{"formula": "Bi1 In5 Mg2", "sg": "Pbam, #55", "case": "neutral Va_Mg center, relative to the pure elements, supercell of 32 atoms", "xc": "PET-OMAD-S (machine-learned potential)", "formation energy [eV]": 0.44}
{"formula": "S1 Se1 W1", "sg": "Pnnm, #58", "case": "neutral Va_W center, relative to the pure elements, supercell of 24 atoms", "xc": "LDA", "remark": "doubtful: it includes the strain energy of another functional's geometry", "formation energy [eV]": 5.13}